crystal & symmetry & theory & result \\
\hline
Zr5BiAs2 & I4/mcm & DFT (r2SCAN) & occupation n_4s per As atom 1.5; normalized first moment of the occupied As 4s projected density of states about E_F -11.84 eV; occupation n_4p per As atom 3.6; normalized first moment of the occupied As 4p projected density of states about E_F -4.04 eV \\
Fr2RbScCl6 & Fm-3m & r²SCAN+rVV10 & occupation n_4p per Rb atom 6.0; band center ε_4p − E_VBM of occupied Rb states -8.20 eV; occupation n_3d per Sc atom 1.5; occupation n_3p per Cl atom 5.6; band center ε_3p − E_VBM of occupied Cl states -0.98 eV \\
Sr8AuGa2 & Cm, monoclinic & DFT (r2SCAN) & occupation n_5d per Au atom 9.9; normalized first moment of the occupied Au 5d projected density of states about E_F -4.60 eV; occupation n_4s per Ga atom 1.7; normalized first moment of the occupied Ga 4s projected density of states about E_F -5.63 eV; occupation n_4p per Ga atom 3.5; normalized first moment of the occupied Ga 4p projected density of states about E_F -0.90 eV \\
Ti4CuC2S & P-6m2, hexagonal & DFT (r2SCAN) & occupation n_3d per Ti atom 2.8; normalized first moment of the occupied Ti 3d projected density of states about E_F -2.72 eV; occupation n_3d per Cu atom 9.7; normalized first moment of the occupied Cu 3d projected density of states about E_F -3.14 eV; occupation n_2p per C atom 3.4; normalized first moment of the occupied C 2p projected density of states about E_F -3.58 eV \\